Simulation summary

* hydroxylated (001) face of monoclinic-phase HfO2 bearing 7.6 bridging OH groups per square nanometer, Hf atom (in C9H24HfN3; bonded to 3 N, and to 3 O of the surface) of the adsorbed product of the step O-H* + Hf(NEtMe)4 → O-Hf(NEtMe)3* + HNEtMe, coverage 0.95 per nm²: HSE06 ΔSCF on r2SCAN+rVV10 geometries (remark: its lab check passed, but had no case like this; the product may have lower forms; less sure for a transition metal in a compound) core-level Hf 4f7/2 binding-energy shift (relative to the substrate's own line) -0.75 eV
* OH-terminated α-cristobalite SiO2(101) bearing 4.9 single Si–OH groups per square nanometer, Hf atom (in C8H21HfN2O2; bonded to O and 2 N, and to 2 O of the surface) of the adsorbed product of the step O-Hf(NEtMe)3* + glycol → O-Hf(NEtMe)2(OCH2CH2OH)* + HNEtMe (earlier: Hf(NEtMe)4 binds at O-H and loses NEtMe as HNEtMe), coverage 0.61 per nm²: r2SCAN ΔSCF on r2SCAN+rVV10 geometries (remark: not checked against measurements; the product may have lower forms; less sure for a transition metal in a compound) core-level Hf 4f7/2 binding-energy shift (relative to Hf bonded to 4 N in gaseous Hf(NEtMe)4) 1.26 eV, initial-state part of the Hf 4f7/2 shift (relative to Hf bonded to 4 N in gaseous Hf(NEtMe)4) 1.54 eV, final-state (screening) part of the Hf 4f7/2 shift (relative to Hf bonded to 4 N in gaseous Hf(NEtMe)4) -0.28 eV